With DFT (r2SCAN), we obtain for a Zn atom (bonded to 4 O; 3.45 Å from the defect) at interstitial H (charge -1; as H on metal; nearest metals Ga at 1.7 Å, Zn at 1.7 Å, Zn at 3.4 Å, In at 3.6 Å and Zn at 3.6 Å) in amorphous InGaZnO4 with a low mass density of 4.75 g cm⁻³ (remark: such values missed their lab check; a learned potential made the glass; usually not the lowest form at this charge) a ⁶⁷Zn C_Q of -27.5 MHz and an electric field gradient asymmetry parameter of 0.63.